Calculated properties

Formula; Space group; Case; Method; Remark; Result
clean Ir(111); -; ordered monolayer of the carboxylic acid C11H5F17O2 (R-COOH → RCOO* + ½ H2, R = 1H,1H,2H,2H-perfluorodecyl), 2.62 molecules per nm², 1 per cell; BEEF-vdW on rev-vdW-DF2 geometries; "this kind of calculation missed its lab check; such changes were mostly too negative"; overlayer-induced change in work function ΔW -0.88 eV
IrSi; Pnma; free-standing 1.26 nm thick (001) film, 16 atomic layers, both faces Si-terminated and cut 0.89 Å above the next Ir layer; RPBE on rescaled r2SCAN geometries; not checked against measurements; "excess energy with respect to bulk at 0 K 0.285 eV/atom; (E − E_bulk)/A at 0 K (A the nominal surface area) 1.98 J m-2"
rutile GeO2; -; rhodium substitutional on germanium, charge +1, spin 1, about D2h symmetry, nucleus: Rh with 6 O at 1.91 to 1.92 Å, part of the defect and with the most spin; HSE06 hybrid DFT; "transition-metal guests' couplings missed their lab check; the orbital term is left out, and may be large"; "Fermi contact hyperfine coupling of ¹⁰³Rh 37.6 MHz; anisotropic ¹⁰³Rh hyperfine constant b (A∥ = a + 2b) -10.4 MHz"
an intermediate of the gas-phase protolysis Ta(NH2)I4 + NH3 → Ta(NH2)2I3 + HI; -; singlet, whose only reacting bonds are the old H-N and the new Ta-N; PW6B95-D3(BJ)//ωB97X-D3(BJ); not checked against measurements; enthalpy at 298 K with respect to the infinitely separated reactants 4.9 kJ/mol
SiH3(NMe2) adsorbed on Si(111), with one F on each top Si atom; -; coverage 0.87 per nm², intact; r2SCAN+rVV10; an idealized termination; "total Bader charge summed over the adsorbate atoms, net of nuclear charge 0.10 e; vacuum energy level shift on adsorption -0.54 eV"
CoCl2(10-14) + 1 CoCl2 unit; -; reaction Co(OCH3)2* → Co(OCH3)2(g) at the added Co atom (originally bonded to 4 Cl), 1.49 nm² cell; HSE06-D3(BJ)//r2SCAN+rVV10; not checked against measurements; E_des of the etch product 2.20 eV
a-In-Zn-O (cation ratio In:Zn = 2:1); -; "O atom (bonded to 2 In and 2 Zn; 3.67 Å from the defect) at an O vacancy (charge 0; the missing O was bonded to 3 In and 1 Zn; nearest metals In at 2.0 Å, In at 2.1 Å, In at 2.5 Å, Zn at 2.8 Å and In at 3.0 Å)"; r2SCAN meta-GGA; "such values missed their lab check; a learned potential made the glass; it may ionize in a larger cell"; "nuclear quadrupole coupling constant C_Q of ¹⁷O -2.27 MHz; EFG tensor asymmetry 0.81"
one N atom on a free-standing trigonal-prismatic (1H) WS2 monolayer with one missing S in each face at the closest possible spacing; -; at the transition state for passing through; RPBE-D3(0) on r2SCAN+rVV10 geometries; bonds of the sheet break open; magnetic moment from the integrated net spin density 1 μ_B
Al(CH3CH(CH3)O)(CH3)Cl(g) + HCl(g) → Al(CH3CH(CH3)O)Cl2(g) + CH4(g); -; -; ωB97X-D3(BJ); -; "internuclear separation of the reacting Al–C bond in the first reactant 1.93 angstrom; BO_Mayer(Al–C) of the reacting bond in reactant 1 1.13; Al partial charge in the first reactant (Hirshfeld scheme) 0.60 e; length of the reacting H–Cl bond in the second reactant 1.28 angstrom; MBO of the reacting H–Cl bond in reactant 2 0.99"
amorphous InGaZnO_x (In/Ga/Zn molar ratio 2/1/3); -; "O atom (bonded to 2 In and 2 Zn; 2.46 Å from the defect) at an O vacancy (charge +2; the missing O was bonded to 3 In and 1 Zn; nearest metals In at 2.1 Å, In at 2.4 Å, In at 2.7 Å, Zn at 2.8 Å and Zn at 3.4 Å)"; r2SCAN meta-GGA; "not checked against measurements; a learned potential made the glass; includes a lasting rearrangement of the glass; without the cell's charged background, about 0.2 eV higher per unit of positive charge; with the core hole its sign may differ"; "O 1s XPS binding energy shift (initial-state approximation) referenced to the mean of all O sites in the defect-free film -0.17 eV; defect-induced initial-state shift in the O 1s binding energy of the same atom 0.00 eV"
reaction Rh(hfac)(CO)2(g) + 5/3 O3(g) → Rh(s) + 5/2 CF2O(g) + 2 CO2(g) + 5/2 CO(g) + HF(g); -; hfac: hexafluoroacetylacetonate; ωB97M(2) with measured sublimation enthalpies; the same calculation in ωB97M-V missed its lab check; reaction enthalpy at 298 K -12.90 eV
InAlP2; P-4m2; Sc on In's site; r2SCAN meta-GGA; -; "dNN(Sc–P) at q = 0 2.55 angstrom; off-center displacement of Sc (charge state 0) 0.02 angstrom"
zinc-blende BAs; -; iodine substitutional on arsenic, with the pure elements as reservoirs; rev-vdW-DF2 with HSE06 band edges; not checked against measurements; "formation energy for EF in the middle of the band gap 5.55 eV; preferred defect charge q with the electron chemical potential at mid-gap 1 e"
baddeleyite (ZrO2); -; carbon substitutional on oxygen next to a scandium substitutional on zirconium, charge 0, spin 1/2, on the O site with 3 Zr at a mean 2.09 Å, about C1 symmetry, nucleus: O with 3 Zr at 2.01 to 2.11 Å, 2.82 Å from the atom with the most spin; PBEsol on HSE06 geometries; this charge is never the stable one; "¹⁷O isotropic hyperfine coupling constant -5.13 MHz; electron–nuclear dipolar coupling constant T for ¹⁷O (A∥ = A_iso + 2T) -2.07 MHz; ¹⁷O quadrupolar coupling constant CQ 0.74 MHz; N↑ − N↓ in the atom's Voronoi cell 0.013 electrons"
GaP; -; nitrogen substitutional on phosphorus next to a silicon substitutional on gallium, charge -1, Cs symmetry, local vibrational mode: the 7th highest of 8, in a phonon gap; r2SCAN meta-GGA; its lab check passed, but had no case like this; "harmonic vibrational frequency 270 cm-1; harmonic LVM frequency ω with ³⁰Si instead of ²⁸Si as the defect Si atom 267 cm-1"
attack of aqueous F⁻, accompanied by NH4⁺, on SiGe (modeled by the GeH(SiH3)(OH)-SiH3 cluster) with rupture of the Ge–Si bond; -; 3 further explicit waters, etchant at 1 mol/L, its parts already together, an alternative to the lowest path found, direct path with no adduct; ωB97M-V/SMD//B3LYP-D4; "this method missed its lab check; ωB97M-V's barriers for Ge and SiGe are far above those from measured etch rates"; Gibbs free energy barrier at 25 °C (largest rise from the reactants or any preceding minimum) 147.2 kJ/mol